* gaseous SeMeBr, name: bromo(methyl)selenium: binary-encounter-Bethe (BEB) theory on Hartree-Fock orbitals with an ωB97M-V threshold (remark: not checked against measurements) σ_max (total electron-impact ionization) 11.2 Å², electron ionization (EI) cross-section peak energy 62 eV
* gaseous Ga(O)H, name: hydridooxogallium: binary-encounter-Bethe (BEB) theory on Hartree-Fock orbitals with an ωB97M-V threshold (remark: not checked against measurements) σ_max (total electron-impact ionization) 5.38 Å², electron ionization (EI) cross-section peak energy 81 eV
* gaseous CH2FCH=CH2, name: 3-fluoropropene: binary-encounter-Bethe (BEB) theory on Hartree-Fock orbitals with an ωB97M-V threshold σ_max (total electron-impact ionization) 7.80 Å²
* gaseous AlBrI, name: bromoiodoaluminium: binary-encounter-Bethe (BEB) theory on Hartree-Fock orbitals with an ωB97M-V threshold (remark: not checked against measurements) σ_max (total electron-impact ionization) 12.4 Å², electron ionization (EI) cross-section peak energy 54 eV
* gaseous AuMe(CO), name: carbonyl(methyl)gold: binary-encounter-Bethe (BEB) theory on Hartree-Fock orbitals with an ωB97M-V threshold (remark: not checked against measurements; Hartree-Fock's electronic state may differ from DFT's) σ_max (total electron-impact ionization) 11.1 Å², electron ionization (EI) cross-section peak energy 82 eV
* gaseous BCl(OH), name: chloro(hydroxo)boron: binary-encounter-Bethe (BEB) theory on Hartree-Fock orbitals with an ωB97M-V threshold (remark: not checked against measurements) σ_max (total electron-impact ionization) 6.55 Å², electron ionization (EI) cross-section peak energy 76 eV
* gaseous SnH3I, name: trihydridoiodotin: binary-encounter-Bethe (BEB) theory on Hartree-Fock orbitals with an ωB97M-V threshold (remark: not checked against measurements) σ_max (total electron-impact ionization) 10.9 Å², electron ionization (EI) cross-section peak energy 53 eV
* gaseous SiMe2(NH2)2, name: diaminodimethylsilane: binary-encounter-Bethe (BEB) theory on Hartree-Fock orbitals with an ωB97M-V threshold (remark: not checked against measurements) σ_max (total electron-impact ionization) 14.0 Å², electron ionization (EI) cross-section peak energy 74 eV
* gaseous WOF4(AsH3), name: (arsine)tetrafluorooxotungsten: binary-encounter-Bethe (BEB) theory on Hartree-Fock orbitals with an ωB97M-V threshold (remark: not checked against measurements; Hartree-Fock's electronic state may differ from DFT's) σ_max (total electron-impact ionization) 12.2 Å², electron ionization (EI) cross-section peak energy 101 eV
* gaseous Ir(C2H4)(CO), name: carbonyl(ethylene)iridium: binary-encounter-Bethe (BEB) theory on Hartree-Fock orbitals with an ωB97M-V threshold (remark: not checked against measurements; Hartree-Fock's electronic state may differ from DFT's) σ_max (total electron-impact ionization) 14.1 Å², electron ionization (EI) cross-section peak energy 76 eV
* gaseous GeH(CF3), name: hydrido(trifluoromethyl)germanium: binary-encounter-Bethe (BEB) theory on Hartree-Fock orbitals with an ωB97M-V threshold (remark: not checked against measurements) σ_max (total electron-impact ionization) 7.69 Å², electron ionization (EI) cross-section peak energy 93 eV
* gaseous InMe(NCO), name: (isocyanato)(methyl)indium: binary-encounter-Bethe (BEB) theory on Hartree-Fock orbitals with an ωB97M-V threshold (remark: not checked against measurements) σ_max (total electron-impact ionization) 11.0 Å², electron ionization (EI) cross-section peak energy 83 eV